Simulation summary

| Compound | Space group | System | Functional | Remark | Result |
|---|---|---|---|---|---|
| Ga dangling bond (backed by three N) with added H near the interface of Al2O3 on Al0.25Ga0.75N(0001) | - | depth 0.8 Å in the Al0.25Ga0.75N, Ga-polar (0001) face against Al2O3, interface 1 | HISS | one site in one model; a lower structure may be missing; not checked against measurements | reaction energy ΔE of passivation by atom exchange with H2 molecules, for a Fermi level in the middle of the Al0.25Ga0.75N band gap (ΔE < 0 if exothermic) 0.09 eV |
| F-terminated β-Ga2O3(010) (11.6 F/nm²) | - | reaction Ga* + 3 F* + 3 SiH4(g) → Ga vacancy + GaH3(g) + 3 SiH3F(g) at a top Ga atom (originally bonded to 3 F and 2 O), in-plane supercell area: 1.37 nm2 | RPBE//r2SCAN+rVV10 | r2SCAN+rVV10 missed its lab check on which materials etch; the surface is metastable, as it has a lower form | overall reaction energy per atom removed 0.94 eV |
| Ta2O5 in non-crystalline form | - | reaction Ta-O + H2O → Ta-OH + H-O of one molecule with one Ta-O bond, reactant state with the molecule at the site, one scissile bond of 2.06 Å picked for a low-energy TS, attacked Ta centre bearing 5 O, departing O bearing 2 Ta at 139° to the scissile bond | r2SCAN+rVV10 | a learned potential made the glass; other bonds change too | QTAIM charge of the attacked Ta center 2.92 e; Bader charge q(O) of the leaving atom -1.15 e; Bader charge on the O atom of the molecule -1.29 e; partial charge (Bader) on the transferred H 0.67 e |
| gas-phase reaction SiH2(NEt2)2 → Si(NEt2)2 + H2 | - | - | transition-state theory on r2SCAN-D4//PBE0-D3(BJ) | not checked against measurements | log10 of the first-order rate coefficient at the high-pressure limit, in s⁻¹, at 200 °C -18.0; log10 of the first-order rate coefficient at the high-pressure limit, in s⁻¹, at 300 °C -12.5; log10 of the first-order rate coefficient at the high-pressure limit, in s⁻¹, at 400 °C -8.7 |
| t-ZrO2 | - | W_i center | DD-RSH-CAM | this charge state isn't settled | shortest W–O bond length, q = +6 1.84 Å; shortest W–O bond length, q = +5 1.94 Å; shortest W–O bond length, q = +4 2.09 Å; shortest W–O bond length, q = +2 2.10 Å |
| an O vacancy near the interface of amorphous Al2O3 on amorphous InGa3Zn2O8 | - | 4.9 Å into the amorphous InGa3Zn2O8 from interface 1, total charge +2, reaction: H in the O vacancy + H on a nearby anion → the vacancy + H2 | DFT-r2SCAN | one path at one site in one model; only H's modes are counted; not checked against measurements | zero-point energy correction to the forward activation energy, with hydrogen -0.089 eV; ΔE_ZPE‡ (forward, D) -0.063 eV; zero-point energy correction to the reverse barrier for hydrogen -0.011 eV; ZPVE correction to the reverse reaction barrier with D -0.008 eV; zero-point vibrational energy (ZPVE) correction to the energy of reaction, with H -0.077 eV; ΔZPE of reaction for D -0.055 eV |
| In0.5Ga0.5As(110) with an overlayer of Al2O3 | - | Ga dangling bond (backed by three As) (charge +1; 1.3 Å into the In0.5Ga0.5As from the interface; nearest its centre are Ga at 0.0 Å, As at 2.4 Å and As at 2.5 Å) in a stack | PBEsol on HSE06 geometries | atoms' shifts narrowly missed their lab check; one small model of the interface; the alloy is an ordered stand-in | average initial-state Ga 2p BE shift due to the defect for 2 atoms 4.1 Å from its center 0.29 eV; defect-induced In 3d core-level binding-energy shift without final-state effects, for an individual atom 4.2 Å from the defect centre 0.26 eV; defect-induced In 3d core-level binding-energy shift without final-state effects, for an individual atom 4.3 Å from the defect centre 0.25 eV; defect-induced O 1s core-level binding-energy shift without final-state effects, for an individual atom 4.3 Å from the defect centre 0.21 eV; average initial-state As 3d BE shift due to the defect for 2 atoms 4.3 Å from its center 0.22 eV; defect-induced As 3d core-level binding-energy shift without final-state effects, for an individual atom 4.5 Å from the defect centre 0.20 eV |
| Co(0001) (clean surface) | - | reaction Ru(EtCp)2 → C14H17Ru* + H* (by C-H scission; Ru(EtCp)2 = bis(ethylcyclopentadienyl)ruthenium) at a full inhibitor layer of acetic acid (bound by AcOH → C2H3O2* + ½ H2; 6.8 per nm²), in-plane cell area 1.47 nm², pressure of the gas 10 Pa | transition-state theory on optB88-vdW//r2SCAN+rVV10 | not checked against measurements; an unconfirmed saddle; the inhibitors move aside, over an unknown barrier; with estimated vibrations | k_B T² d ln k/dT for the reaction from the adsorbed state at 250 °C 1.94 eV; decadic logarithm of the rate coefficient in s⁻¹ for reaction out of the adsorbed state at 250 °C -5.6; log k_b (base 10, backward reaction, s⁻¹) at 250 °C 10.1; log10 of the probability of reaction per gas-surface collision at 250 °C -17.3 |
| Ti on W's site beside a vacancy of Se in free-standing monolayer 2H-WSe2 | - | - | r2SCAN+rVV10 | not checked against measurements | E_bind for neutral pair from neutral constituents (isolated defects minus complex) 0.11 eV |
| Si(111) with one H on each top Si atom | - | etch step (*Si)GeHF2 → *SiH + GeF2(g) (GeF2 leaving), in-plane supercell area: 1.15 nm2 | r2SCAN+rVV10 | this method missed its lab check on desorption | energy of reaction with the products at infinite separation 0.80 eV; energy of the desorbed gaseous product relative to its adsorbed state 0.37 eV |
| alpha-Al2O3 | R-3c | Ru on Al's site, net spin 1 μB at charge 0 and 0 μB at charge -1 | DFT-HSE06 | such barriers missed their lab check, and real ones can be far lower | classical barrier to electron trapping by the defect in charge state 0, from configuration-coordinate curves 1.83 eV; Marcus-theory energy barrier to electron capture, initial charge 0 1.66 eV; Marcus-theory energy barrier to hole capture, initial charge -1 2.48 eV |
| Ti(CH3CH(CH3)O)3(CH3C(CH3)O) adsorbed on Al-terminated Al3Ti(110) | - | - | optB88-vdW//rev-vdW-DF2 | the same calculation in rev-vdW-DF2 missed its lab check | ΔE_form (ref. Ti(s), CH4(g), H2O(g), H2(g)) 1.00 eV |